Simulation summary

monoclinic HfO2 in P21/c, F on O's site next to Nb on Hf's site, charge -1, spin 1/2, on the O site with 3 Hf at a mean 2.08 Å, about C1 symmetry, nucleus: O with 3 Hf at 2.12 to 2.20 Å and 1 Nb at 2.28 Å, 2.28 Å from the atom with the most spin / r²SCAN on HSE06 geometries (remark: this charge is never the stable one; in a test radical the isotropic part was over 25% off the all-electron value) / isotropic ¹⁷O hyperfine coupling a: -2.20 MHz / axial ¹⁷O hyperfine coupling b (A∥ = a + 2b): -3.61 MHz
monoclinic ZrO₂, vanadium-for-Zr substitution, charge -1, spin 1, about C1 symmetry, nucleus: O with 3 Zr at 2.13 to 2.21 Å and 1 V at 2.33 Å, 2.33 Å from the atom with the most spin / PBEsol on HSE06 geometries / isotropic ¹⁷O hyperfine coupling a: 1.41 MHz / axial ¹⁷O hyperfine coupling b (A∥ = a + 2b): 1.19 MHz / quadrupole coupling eQVzz/h of ¹⁷O: -0.56 MHz / net spin on the atom (in its Voronoi cell): -0.001 electrons
α-Al2O3 in R-3c, Zn on Al's site next to Zn on Al's site, charge +1, spin 3/2, about C1 symmetry, nucleus: O with 3 Al at 1.89 to 1.96 Å and 1 Zn at 2.14 Å, 2.48 Å from the atom with the most spin / r²SCAN on HSE06 geometries (remark: the ground state is unsure; in a test radical the isotropic part was over 25% off the all-electron value) / isotropic ¹⁷O hyperfine coupling a: -15.8 MHz / axial ¹⁷O hyperfine coupling b (A∥ = a + 2b): -17.6 MHz
ordered Hf₀.₅Zr₀.₅O₂ in No. 7, Y–La defect pair (Y_Zr–La_Zr), polar orthorhombic phase, Hf and Zr in alternate (001) planes, charge -1, spin 1/2, about C1 symmetry, nucleus: O with 1 Zr at 2.12 Å, 2 Hf at 2.13 to 2.24 Å and 1 La at 2.44 Å, 4.64 Å from the atom with the most spin / r²SCAN on HSE06 geometries (remark: this charge is never the stable one; in a test radical the isotropic part was over 25% off the all-electron value) / isotropic ¹⁷O hyperfine coupling a: -5.02 MHz / axial ¹⁷O hyperfine coupling b (A∥ = a + 2b): -4.15 MHz